At the PET-MAD-S 1.6 (machine-learned potential) level, a tin dopant on a platinum site (Sn_Pt) in L11 PtCu (R-3m) (1 in 16) shows an energy of substitution of 0.31 eV.
According to r2SCAN+rVV10, a tellurium dopant on an iodine site (Te_I) in a sheet of Ca2MnI6 (1 in 24) (remark: doubtful: it includes the strain energy of another functional's geometry) has an energy of substitution of 2.25 eV.
According to r2SCAN+D3(BJ)-ATM, W substituting for Sc in SrScPt2In (I-4m2) (1 in 5) has an energy of substitution of 3.38 eV.
According to DFT-PBEsol, an arsenic dopant on a silicon site (As_Si) in trigonal SrPt2CuSi2 (P-3m1) (1 in 8) (remark: doubtful: it relaxed to a cell whose proportions differ from the given one's by over 8%) has an energy of substitution of 0.54 eV.
According to WC, a rhenium dopant on a magnesium site (Re_Mg) in rock-salt magnesium selenide (1 in 16) (remark: doubtful: it includes the strain energy of another functional's geometry) has an energy of substitution of 6.00 eV.
According to DFT-PBEsol, an yttrium dopant on a tantalum site (Y_Ta) (7-fold site) in orthorhombic Ta3B4 (Immm) (1 in 15) has an energy of substitution of 1.67 eV.
At the mBEEF level, Ge substituting for Sb (site 1 of 3) in In2Al2PSb3 (Pm) (1 in 12) (remark: doubtful: it includes the strain energy of another functional's geometry) shows an energy of substitution of 0.50 eV.
At the hybrid DFT (HSE06) level, In substituting for Pd in Ba8Pd3Cu (R-3m) (1 in 6) (remark: doubtful: it includes the strain energy of another functional's geometry) shows an energy of substitution of 1.44 eV.
According to hybrid DFT (HSE06), a gold dopant on a palladium site (Au_Pd) (next to 2 Cr, 8 Pd and 2 Zn) in orthorhombic CrPd6Zn (Pmmm) (1 in 24) (remark: doubtful) has an energy of substitution of 0.01 eV.
At the PET-OMat-S (machine-learned potential) level, a selenium dopant on a phosphorus site (Se_P) (site 3 of 4) in orthorhombic ordered In0.125Ga0.875P (Amm2) (1 in 16) shows an energy of substitution of 0.01 eV.
At the DFT (LDA) level, a sodium dopant on a cadmium site (Na_Cd) in tetragonal cadmium diarsenide (CdAs2) (I4122) (1 in 8) (remark: doubtful: it includes the strain energy of another functional's geometry) shows an energy of substitution of 0.08 eV.
At the MACE-MPA-0 (machine-learned potential) level, an indium dopant on a palladium site (In_Pd) in tetragonal SrRhPdP2 (I-4m2) (1 in 5) shows an energy of substitution of 1.64 eV.
At the r2SCAN+SOC level, a nitrogen dopant on a carbon site (N_C) (next to 6 Nb) in trigonal TaNb2MoC2 (P3m1) (1 in 8) (remark: doubtful: it includes the strain energy of another functional's geometry) shows an energy of substitution of -0.97 eV.
At the optB86b-vdW level, La substituting for Ba (5-fold site) in Ba2OFAt (C2/m) (1 in 12) (remark: doubtful: it includes the strain energy of another functional's geometry) shows an energy of substitution of 0.08 eV.
At the DFT (r2SCAN) level, a phosphorus dopant on a tellurium site (P_Te) in triclinic Sn3AsTe2 (P-1) (1 in 12) (remark: doubtful: it includes the strain energy of another functional's geometry) shows an energy of substitution of 0.89 eV.
At the r2SCAN+SOC level, an antimony dopant on a tin site (Sb_Sn) in trigonal La3RhAl3Sn2 (P31m) (1 in 6) shows an energy of substitution of -0.52 eV.
According to DFT-PBEsol, Se substituting for O in ScOF (P41212) (1 in 16) has an energy of substitution of 5.01 eV.
According to DFT-PBEsol, a silicon dopant on a gallium site (Si_Ga) (site 2 of 2) in triclinic ZnGa4Al5 (P-1) (1 in 20) has an energy of substitution of 0.39 eV.
According to DFT (LDA), an arsenic dopant on a sulfur site (As_S) (site 2 of 2) in orthorhombic Cd2Zn2S3Se (Fmm2) (1 in 12) (remark: doubtful: it includes the strain energy of another functional's geometry) has an energy of substitution of 2.41 eV.
According to MACE-MPA-0 (machine-learned potential), an indium dopant on a cadmium site (In_Cd) in tetragonal BeCdGe2As4 (I-4) (1 in 5) has an energy of substitution of 0.07 eV.
At the DFT-PBEsol level, Au substituting for Co in HfCo2Al5 (I4/mmm) (1 in 8) shows an energy of substitution of 0.73 eV.
At the DFT (r2SCAN) level, an oxygen dopant on a carbon site (O_C) (next to 3 Hf and 3 Nb) in rhombohedral HfTaNb2C4 (R3m) (1 in 16) shows an energy of substitution of -3.18 eV.
At the MS-B86bl level, Al substituting for Cr (4-fold site) in Cr23C6 (Fm-3m) (1 in 23) (remark: doubtful: it includes the strain energy of another functional's geometry) shows an energy of substitution of -0.13 eV.
According to DFT (r2SCAN), a germanium dopant on a phosphorus site (Ge_P) in tetragonal MgHgSn2P4 (I-4) (1 in 16) has an energy of substitution of 1.38 eV.
According to DFT (r2SCAN), Hg substituting for Al in Au5Ag5Al2 (C2/m) (1 in 6) has an energy of substitution of 0.79 eV.
According to PET-OMAD-S (machine-learned potential), a germanium dopant on a gallium site (Ge_Ga) (site 1 of 3) in rhombohedral Ga3AlP2Sb2 (R3m) (1 in 12) has an energy of substitution of 0.97 eV.
At the DFT-PBEsol level, In substituting for Al in SrNi3Al2 (P6/mmm) (1 in 12) shows an energy of substitution of 0.84 eV.
According to DFT (r2SCAN), a zinc dopant on an aluminum site (Zn_Al) (next to 9 Al and 3 Pt) in rhombohedral PtCu3Al3 (R3m) (1 in 12) has an energy of substitution of 0.38 eV.
At the PET-MAD-S 1.6+D3(BJ) (machine-learned potential) level, a selenium dopant on a sulfur site (Se_S) (site 3 of 6) in monoclinic Bi3InS6 (Cm) (1 in 18) shows an energy of substitution of 0.09 eV.
At the DFT-PBEsol level, a tin dopant on a vanadium site (Sn_V) (site 1 of 2) in monoclinic SrNb2V2O11 (Cm) (1 in 4) shows an energy of substitution of 6.45 eV.
At the PET-OMAD-S (machine-learned potential) level, a tellurium dopant on a phosphorus site (Te_P) (site 2 of 3) in orthorhombic In7P3As3Sb (Imm2) (1 in 6) shows an energy of substitution of 0.04 eV.
According to DFT-PBEsol, Hf substituting for Zr in Zr2MoB6 (P6/mmm) (1 in 12) has an energy of substitution of 0.03 eV.